Simulation summary

Within HSE06 hybrid DFT, a hydrogen interstitial defect in hexagonal BN (at the measured lattice, charge 0, spin 1/2, about C3v symmetry, nucleus: B with 1 H at 1.37 Å and 3 N at 1.48 Å, 1.37 Å from the atom with the most spin) (remark: this charge is never the stable one; in a test radical the isotropic part was over 25% off the all-electron value) is found to have an isotropic ¹¹B hyperfine coupling a of -28.1 MHz and an axial ¹¹B hyperfine coupling b (A∥ = a + 2b) of 8.84 MHz.
Within HSE06 hybrid DFT, a substitutional boron atom adjacent to a substitutional gold atom in Si (charge +1, spin 1/2, about C3v symmetry, nucleus: B with 3 Si at 2.06 Å and 1 Au at 2.23 Å, part of the defect and with the most spin) (remark: sensitive to the k-mesh; in a test radical the isotropic part was over 25% off the all-electron value) is found to have an isotropic ¹¹B hyperfine coupling a of 24.0 MHz and an axial ¹¹B hyperfine coupling b (A∥ = a + 2b) of 17.5 MHz.
Boron replacing silicon in zinc-blende SiC (3C polytype, charge 0, spin 1/2, about C3v symmetry, nucleus: B with 3 C at 1.65 to 1.66 Å, part of the defect, 2.42 Å from the atom with the most spin) was studied in PBEsol on HSE06 geometries, where its isotropic ¹¹B hyperfine coupling a equals 5.29 MHz, its axial ¹¹B hyperfine coupling b (A∥ = a + 2b) equals 1.80 MHz, its quadrupole coupling eQVzz/h of ¹¹B equals 3.38 MHz and its net spin on the atom (in its Voronoi cell) equals 0.027 electrons.
Oxygen replacing nitrogen adjacent to boron replacing silicon in β-Si3N4 (charge -1, spin 1/2, on the N site with 3 Si at a mean 1.74 Å, about C1 symmetry, nucleus: B with 3 N at 1.52 to 1.55 Å and 1 Si at 2.27 Å, part of the defect and with the most spin) was studied in r2SCAN on HSE06 geometries (remark: this charge is never the stable one; in a test radical the isotropic part was over 25% off the all-electron value), where its isotropic ¹¹B hyperfine coupling a equals 111 MHz and its axial ¹¹B hyperfine coupling b (A∥ = a + 2b) equals 38.4 MHz.
Germanium replacing silicon adjacent to boron replacing silicon in alpha-quartz SiO2 (P3_221) (charge +1, spin 1, about C1 symmetry, nucleus: B with 4 O at 1.41 to 1.46 Å, part of the defect, 1.46 Å from the atom with the most spin) was studied in PBEsol on HSE06 geometries (remark: HSE06, which gave the structure, may spread the hole too far), where its isotropic ¹¹B hyperfine coupling a equals -12.3 MHz, its axial ¹¹B hyperfine coupling b (A∥ = a + 2b) equals 1.05 MHz, its quadrupole coupling eQVzz/h of ¹¹B equals -0.52 MHz and its net spin on the atom (in its Voronoi cell) equals -0.020 electrons.
Within r2SCAN on HSE06 geometries, a hydrogen interstitial defect adjacent to boron replacing silicon in sinoite (Si2N2O) (charge -1, spin 1/2, about C1 symmetry, nucleus: B with 1 O at 1.48 Å and 3 N at 1.59 to 1.61 Å, part of the defect, 2.97 Å from the atom with the most spin) (remark: this charge is never the stable one; in a test radical the isotropic part was over 25% off the all-electron value) is found to have an isotropic ¹¹B hyperfine coupling a of -0.78 MHz and an axial ¹¹B hyperfine coupling b (A∥ = a + 2b) of 0.86 MHz.
Within PBEsol on HSE06 geometries, a nitrogen self-interstitial adjacent to boron replacing gallium in GaN (charge +1, spin 1, about Cs symmetry, nucleus: B with 4 N at 1.60 to 1.65 Å, part of the defect, 1.61 Å from the atom with the most spin) is found to have an isotropic ¹¹B hyperfine coupling a of 16.6 MHz, an axial ¹¹B hyperfine coupling b (A∥ = a + 2b) of 4.81 MHz, a quadrupole coupling eQVzz/h of ¹¹B of 0.88 MHz and a net spin on the atom (in its Voronoi cell) of 0.059 electrons.
Within r2SCAN on HSE06 geometries, a carbon vacancy adjacent to a substitutional boron atom in cubic diamond (C) (charge -1, spin 1, about C3v symmetry, nucleus: B with 3 C at 1.57 Å, part of the defect, 2.58 Å from the atom with the most spin) (remark: in a test radical the isotropic part was over 25% off the all-electron value) is found to have an isotropic ¹¹B hyperfine coupling a of -16.6 MHz and an axial ¹¹B hyperfine coupling b (A∥ = a + 2b) of -2.42 MHz.